1. disodium sulfate-III, n-type carriers: r2SCAN with spin–orbit coupling thermoelectric power at 900 K and a carrier density of 1e+18 cm⁻³ -554 μV K⁻¹, thermoelectric power at 900 K and a carrier density of 1e+19 cm⁻³ -357 μV K⁻¹, thermoelectric power at 900 K and a carrier density of 1e+20 cm⁻³ -172 μV K⁻¹
2. rhombohedral C8H24As6BiN2RbS12 (R-3, No. 148): r2SCAN+rVV10 (remark: without LO-TO splitting) highest-frequency Γ mode without LO–TO splitting 3151 1/cm
3. monoclinic Bi2NiInO6 (Pc, No. 7): r2SCAN+U (remark: may be too low, without LO-TO splitting) phonon cut-off frequency ν_max 565 1/cm
4. orthorhombic YAlTiO5 (Pbam, No. 55), calculated at 600 K: DFT-r2SCAN phonon frequency below which 50% of the heat is carried for a grain size of 100 nm 95 1/cm, phonon frequency below which 90% of the heat is carried for a grain size of 100 nm 428 1/cm